{"formula": "In₄BAs₅", "sg": "#44", "xc": "r²SCAN", "volume [Å³/atom]": 25}
{"formula": "BaB2ZrS3O3", "sg": "P1", "xc": "N12", "mean electronic relative permittivity": 4.713, "long-wavelength refractive index (mean over directions)": 2.171}
{"formula": "AsOF", "sg": "#33", "case": "[001] axis strained by +3%, remaining dimensions unchanged", "xc": "r2SCAN+D3(BJ)", "remark": "without LO-TO splitting", "top optical phonon [cm-1]": 809}
{"formula": "BClBrI", "sg": "#11", "xc": "LDA", "mean electron mass [m_e]": 1.81}